{"compound": "AgAlSSe", "space_group": "Pm", "method": "r2SCAN+D3(BJ)", "crystallographic density Dx [g cm⁻³]": 4.622, "mean nearest-neighbor separation [angstrom]": 2.366, "unit-cell parameter a [angstrom]": 6.867, "b-axis lattice constant [angstrom]": 3.734, "c-axis length [angstrom]": 6.918, "cell angle beta (conventional cell) [°]": 95.11}
{"compound": "Sr3CuAg2As3", "space_group": "R32", "method": "r2SCAN", "unit-cell parameter a [angstrom]": 7.617, "c-axis length [angstrom]": 13.10, "crystallographic density Dx [g cm⁻³]": 5.804, "mean nearest-neighbor separation [angstrom]": 2.744, "shortest bond length from As to its first coordination sphere [angstrom]": 2.406, "longest As–neighbour distance in the first coordination sphere [angstrom]": 2.608}
{"compound": "BaSrSn2S4", "space_group": "P2/m", "system": "on the lattice of BaSrSn2Se4", "method": "PBEsol", "lowest Γ-point phonon frequency excluding acoustic modes (imaginary reported as negative) [1/cm]": -75.16}
{"compound": "Mo3 Nb3 Rh1 Ru1", "space_group": "Pmm2, no. 25", "method": "PBEsol", "lowest Γ-point phonon frequency excluding acoustic modes (imaginary reported as negative) [1/cm]": 59.34}
{"compound": "Ce1 Fe1 Ge3", "space_group": "I4mm, no. 107", "system": "external pressure of 2.5 GPa", "method": "r2SCAN", "remark": "doubtful: the average over energy may be far from the value at the Fermi level itself, and can even change the other way", "mean density of states in a window of roughly ±0.2 eV centred on EF [states/eV per atom]": 0.801}
{"compound": "In2 Mg1 O6 Sn1", "space_group": "R3, no. 146", "system": "under uniaxial strain of +1% in the [11̄00] direction, other dimensions fixed", "method": "SCAN0", "calculated lowest direct bandgap [eV]": 4.492}
{"compound": "Hf2 N3 Sc1", "space_group": "Immm, no. 71", "method": "PBEsol", "remark": "doubtful: two programs disagree under PBEsol", "formation energy per atom [eV per atom]": -2.01}
{"compound": "HgGeF6", "space_group": "R-3m", "system": "on the lattice of HgHfF6", "method": "r2SCAN", "remark": "doubtful: it relaxed to a cell whose proportions differ from the given one's by over 8%", "lowest Γ-point phonon frequency excluding acoustic modes (imaginary reported as negative) [1/cm]": -93.33, "mean clamped-ion dielectric constant": 2.211, "directionally averaged long-wavelength refractive index": 1.487}